compound	space group	case	method	result
PbFe2SnO6	Fm-3m	-	r²SCAN+rVV10	magnetic moment per atom 0.78 μB/atom
PbZnGeSe4	I-4	on the lattice of PbZnSiSe4	r2SCAN meta-GGA	hole effective mass mh* harmonically averaged over directions 0.925 m_0
CdSnSe2	P4mm	-	DFT (PBE)	avg. Fermi velocity vF 4.127 10⁵ m/s
Ba2ZrPbO6	P4/mmm	-	HSE06@PBE	computed band-gap energy 1.29 eV